Calculated properties

scalar-relativistic ωB97M-V gives a system of two uncharged Ru atoms in free space (zero of energy at infinitely separated atoms, lowest electronic state obtained) (remark: not checked against measurements) an interatomic potential at 0.3 Å of 11342.0 eV, an interatomic potential at 0.35 Å of 7794.9 eV, an interatomic potential at 0.4 Å of 5390.5 eV, an interatomic potential at 0.45 Å of 3806.1 eV, an interatomic potential at 0.5 Å of 2780.2 eV and an interatomic potential at 0.6 Å of 1583.0 eV.
scalar-relativistic PBE0 predicts that an isolated pair of neutral H and Hf atoms (lowest electronic state found, relative to the separate atoms) (remark: not checked against measurements; lacks spin-orbit coupling, which matters here) has an interatomic potential at 0.45 Å of 171.4 eV, an interatomic potential at 0.5 Å of 126.4 eV, an interatomic potential at 0.6 Å of 71.31 eV, an interatomic potential at 0.7 Å of 41.72 eV, an interatomic potential at 0.8 Å of 25.03 eV and an interatomic potential at 0.9 Å of 15.05 eV.
scalar-relativistic ωB97M-V gives an isolated Ne⁰–Pt⁰ atom pair (zero of energy at infinitely separated atoms, lowest electronic state obtained) (remark: not checked against measurements; lacks spin-orbit coupling, which matters here) an interatomic potential at 0.9 Å of 138.7 eV, an interatomic potential at 1 Å of 86.70 eV, an interatomic potential at 1.1 Å of 53.82 eV, an interatomic potential at 1.2 Å of 33.12 eV, an interatomic potential at 1.3 Å of 20.26 eV and an interatomic potential at 1.4 Å of 12.39 eV.
scalar-relativistic r²SCAN predicts that an isolated pair of neutral I and Bi atoms (lowest electronic state found, relative to the separate atoms) (remark: not checked against measurements) has an interatomic potential at 0.9 Å of 616.9 eV, an interatomic potential at 1 Å of 393.8 eV and an interatomic potential at 1.1 Å of 255.3 eV.
scalar-relativistic CCSD(T) gives an isolated pair of neutral Sc and Tc atoms (lowest electronic state found, relative to the separate atoms) (remark: not checked against measurements) an interatomic potential at 0.9 Å of 176.2 eV, an interatomic potential at 1 Å of 105.0 eV, an interatomic potential at 1.1 Å of 63.03 eV, an interatomic potential at 1.2 Å of 37.28 eV, an interatomic potential at 1.3 Å of 21.08 eV and an interatomic potential at 1.4 Å of 10.99 eV.
scalar-relativistic LDA predicts that an isolated Be⁰–Se⁰ atom pair (zero of energy at infinitely separated atoms, lowest electronic state obtained) (remark: not checked against measurements) has an interatomic potential at 1.4 Å of 0.666 eV, an interatomic potential at 1.5 Å of -1.563 eV and an interatomic potential at 1.6 Å of -2.897 eV.
scalar-relativistic ωB97M-V gives an isolated Os⁰–Pb⁰ atom pair (zero of energy at infinitely separated atoms, lowest electronic state obtained) (remark: not checked against measurements; lacks spin-orbit coupling, which matters here) an interatomic potential at 1.2 Å of 151.1 eV, an interatomic potential at 1.3 Å of 98.59 eV, an interatomic potential at 1.4 Å of 64.42 eV, an interatomic potential at 1.5 Å of 42.11 eV, an interatomic potential at 1.6 Å of 27.52 eV and an interatomic potential at 1.8 Å of 10.17 eV.
scalar-relativistic PBE0 gives an isolated pair of neutral Xe and W atoms (lowest electronic state found, relative to the separate atoms) (remark: not checked against measurements) an interatomic potential at 0.4 Å of 8529.4 eV, an interatomic potential at 0.45 Å of 5905.3 eV, an interatomic potential at 0.5 Å of 4228.9 eV, an interatomic potential at 0.6 Å of 2329.0 eV, an interatomic potential at 0.7 Å of 1341.0 eV and an interatomic potential at 0.8 Å of 798.6 eV.
scalar-relativistic CCSD(T) predicts that an isolated pair of neutral Ne and Rb atoms (lowest electronic state found, relative to the separate atoms) (remark: not checked against measurements) has an interatomic potential at 0.5 Å of 782.8 eV, an interatomic potential at 0.6 Å of 460.9 eV, an interatomic potential at 0.7 Å of 272.2 eV, an interatomic potential at 0.8 Å of 163.6 eV, an interatomic potential at 0.9 Å of 102.8 eV and an interatomic potential at 1 Å of 67.82 eV.
scalar-relativistic r²SCAN gives an isolated Si⁰–Sr⁰ atom pair (zero of energy at infinitely separated atoms, lowest electronic state obtained) (remark: not checked against measurements) an interatomic potential at 0.2 Å of 9966.0 eV, an interatomic potential at 0.25 Å of 6152.9 eV, an interatomic potential at 0.3 Å of 4004.9 eV, an interatomic potential at 0.35 Å of 2746.6 eV, an interatomic potential at 0.4 Å of 1972.9 eV and an interatomic potential at 0.45 Å of 1462.8 eV.
scalar-relativistic MP2 gives an isolated Na⁰–Cu⁰ atom pair (zero of energy at infinitely separated atoms, lowest electronic state obtained) (remark: not checked against measurements) an interatomic potential at 1.8 Å of 0.457 eV, an interatomic potential at 2 Å of -0.669 eV and an interatomic potential at 2.2 Å of -1.210 eV.
scalar-relativistic Hartree-Fock predicts that an isolated Na⁰–Cd⁰ atom pair (zero of energy at infinitely separated atoms, lowest electronic state obtained) (remark: not checked against measurements) has an interatomic potential at 1.8 Å of 5.228 eV, an interatomic potential at 2 Å of 3.031 eV, an interatomic potential at 2.2 Å of 1.788 eV, an interatomic potential at 2.4 Å of 1.053 eV, an interatomic potential at 2.6 Å of 0.614 eV and an interatomic potential at 2.8 Å of 0.356 eV.
scalar-relativistic LDA gives an isolated pair of neutral Ti and Zn atoms (lowest electronic state found, relative to the separate atoms) (remark: not checked against measurements) an interatomic potential at 0.2 Å of 11957.2 eV, an interatomic potential at 0.25 Å of 7258.7 eV, an interatomic potential at 0.3 Å of 4679.0 eV, an interatomic potential at 0.35 Å of 3187.6 eV, an interatomic potential at 0.4 Å of 2272.1 eV and an interatomic potential at 0.45 Å of 1624.3 eV.
scalar-relativistic r²SCAN gives an isolated pair of neutral Sc and Lu atoms (lowest electronic state found, relative to the separate atoms) (remark: not checked against measurements) an interatomic potential at 0.3 Å of 8470.4 eV, an interatomic potential at 0.35 Å of 5637.8 eV, an interatomic potential at 0.4 Å of 3857.3 eV, an interatomic potential at 0.45 Å of 2680.9 eV, an interatomic potential at 0.5 Å of 1906.6 eV and an interatomic potential at 0.6 Å of 1036.4 eV.
scalar-relativistic PBE0 gives an isolated C⁰–Cr⁰ atom pair (zero of energy at infinitely separated atoms, lowest electronic state obtained) (remark: not checked against measurements) an interatomic potential at 0.8 Å of 54.53 eV, an interatomic potential at 0.9 Å of 29.17 eV, an interatomic potential at 1 Å of 14.92 eV, an interatomic potential at 1.1 Å of 6.846 eV, an interatomic potential at 1.2 Å of 2.190 eV and an interatomic potential at 1.3 Å of -0.434 eV.
scalar-relativistic MP2 gives an isolated pair of neutral V and Ni atoms (lowest electronic state found, relative to the separate atoms) (remark: not checked against measurements) an interatomic potential at 0.6 Å of 559.3 eV, an interatomic potential at 0.7 Å of 304.3 eV, an interatomic potential at 0.8 Å of 174.9 eV, an interatomic potential at 0.9 Å of 102.6 eV, an interatomic potential at 1 Å of 59.02 eV and an interatomic potential at 1.1 Å of 32.19 eV.